Simulation summary

formula, functional, remark, cross-layer diffusion barrier from the global-minimum site [eV]
single Bi atom on free-standing monolayer 1H-MoS2 with a single Mo vacancy, rev-vdW-DF2 on r²SCAN+rVV10 geometries, not checked against measurements; assumes that the spin changes freely; leaving the opening costs more, 1.75
"isolated Co atom on suspended defect-free single-layer 2H-WSe2, strained 4% biaxially in tension", HSE06+rVV10 on r²SCAN+rVV10 geometries, not checked against measurements, 1.22
single W atom on free-standing monolayer 1H-MoS2 with one S of the top layer substituted by O, r²SCAN+rVV10, not checked against measurements; the atom pulls one of the sheet's from its place; assumes that the spin changes freely; a lower state that displaces an atom of the sheet isn't counted, 3.72
one Sr atom on free-standing monolayer 1H-TaS2 with one Ta vacancy, r²SCAN+rVV10 on rev-vdW-DF2 geometries, "not checked against measurements; the highest hop lies on one face, not in the crossing; noisy, as this method makes the sheet falsely magnetic", 1.31
single Ir atom on freestanding pristine monolayer 1T-PtS2, RPBE on r²SCAN+rVV10 geometries, not checked against measurements, 3.10
single Nb atom on freestanding pristine monolayer InSe, RPBE on r²SCAN+rVV10 geometries, "not checked against measurements; the highest hop lies on one face, not in the crossing; a lower state that displaces an atom of the sheet isn't counted", 0.63
single Au atom on freestanding pristine monolayer InSe, r²SCAN+rVV10, not checked against measurements; may not be converged, 1.55
single Co atom on freestanding pristine monolayer 1T-PtS2, r²SCAN+rVV10, not checked against measurements, 2.44
single Ti atom on free-standing monolayer 1H-MoTe2 with one Te of the top layer substituted by O, r²SCAN+rVV10, not checked against measurements; assumes that the spin changes freely, 3.83
"Ir single atom on pristine 1H-phase NbS2 monolayer, free-standing", rev-vdW-DF2, not checked against measurements, 2.92
single Ti atom on freestanding pristine monolayer GaSe, HSE06+rVV10 on r²SCAN+rVV10 geometries, "not checked against measurements; the highest hop lies on one face, not in the crossing; a lower state that displaces an atom of the sheet isn't counted", 1.28
single Mg atom on freestanding pristine monolayer InSe, RPBE on r²SCAN+rVV10 geometries, not checked against measurements; may not be converged, 1.32
"single Al atom on free-standing ML h-BN with an N-rich 5-7 tilt grain boundary (N-N bonds, misorientation 21.8°)", rev-vdW-DF2 on r²SCAN+rVV10 geometries, "not checked against measurements; the highest hop lies on one face, not in the crossing", 2.22
single Zn atom on freestanding pristine monolayer 1T-PtSe2, HSE06+rVV10 on r²SCAN+rVV10 geometries, not checked against measurements, 2.03
one Zr atom on free-standing pristine monolayer 1T-SnS2, HSE06+rVV10 on r²SCAN+rVV10 geometries, not checked against measurements; assumes that the spin changes freely, 3.46
lone tantalum (Ta) atom on free-standing monolayer hexagonal BN with a single B vacancy whose 3 surrounding atoms are O-substituted, RPBE on r²SCAN+rVV10 geometries, not checked against measurements; assumes that the spin changes freely, 2.04
one Hf atom on free-standing graphene with a divacancy whose 4 rim atoms are each terminated by one H, RPBE on r²SCAN+rVV10 geometries, not checked against measurements; leaving the opening costs more; a lower state that displaces an atom of the sheet isn't counted, 1.51
one Ni atom on free-standing graphene with a divacancy whose 4 rim atoms are each terminated by one H, HSE06+rVV10 on r²SCAN+rVV10 geometries, not checked against measurements; leaving the opening costs more, 0.84
one Rh atom on free-standing graphene with a divacancy whose 4 rim atoms are each terminated by one H, RPBE on r²SCAN+rVV10 geometries, not checked against measurements; leaving the opening costs more, 0.86
single Li atom on free-standing monolayer 1H-MoS2 with a single Mo vacancy, r²SCAN+rVV10, not checked against measurements; leaving the opening costs more, 0.67
"Ti single atom + V_S(top) + V_S(bottom), nearest pair, in free-standing 1T-TiS2 monolayer", HSE06+rVV10 on r²SCAN+rVV10 geometries, not checked against measurements; the empty opening is metastable, 0.99
one Bi atom on free-standing monolayer 1H-WSe2 with one W vacancy, rev-vdW-DF2 on r²SCAN+rVV10 geometries, not checked against measurements; assumes that the spin changes freely; leaving the opening costs more, 2.28
"Hf single atom on pristine 1H-phase MoSe2 monolayer, free-standing", rev-vdW-DF2 on r²SCAN+rVV10 geometries, "not checked against measurements; the top is a crossing of two electronic states; a lower path may be missing; the highest hop lies on one face, not in the crossing; assumes that the spin changes freely; a lower state that displaces an atom of the sheet isn't counted", 1.47
one copper atom on an unsupported GaSe monolayer with one selenium vacancy on the upper side, HSE06+rVV10 on r²SCAN+rVV10 geometries, not checked against measurements; leaving the opening costs more, 1.44
single Mg atom on freestanding pristine monolayer GaSe, r²SCAN+rVV10, not checked against measurements, 1.94
single In atom on free-standing monolayer 1H-MoTe2 with a single Mo vacancy, r²SCAN+rVV10, not checked against measurements; assumes that the spin changes freely; leaving the opening costs more, 1.87
one V atom on free-standing monolayer InSe with one Se vacancy in the upper face, RPBE on r²SCAN+rVV10 geometries, not checked against measurements; leaving the opening costs more, 1.59
"Zn single atom + V_S(top) + V_S(bottom), nearest pair, in free-standing 1T-PtS2 monolayer", rev-vdW-DF2 on r²SCAN+rVV10 geometries, not checked against measurements; the empty opening is metastable, 1.27
"Nb single atom on pristine 1H-phase MoTe2 monolayer, free-standing", r²SCAN+rVV10, not checked against measurements; the top is a crossing of two electronic states; assumes that the spin changes freely, 3.84
"isolated Mo atom on suspended defect-free single-layer 2H-WSe2, strained 2% biaxially in tension", rev-vdW-DF2 on r²SCAN+rVV10 geometries, not checked against measurements; the top is a crossing of two electronic states; assumes that the spin changes freely, 2.13
single Ni atom on freestanding 1H-WSe2 monolayer with two adjacent Se column vacancies (four Se atoms missing), HSE06+rVV10 on r²SCAN+rVV10 geometries, not checked against measurements; assumes that the spin changes freely; leaving the opening costs more, 1.15
one iridium atom on free-standing graphene with a six-atom hole (one ring) whose 6 rim atoms are replaced by oxygen, RPBE on r²SCAN+rVV10 geometries, not checked against measurements; assumes that the spin changes freely; a lower state that displaces an atom of the sheet isn't counted, 2.03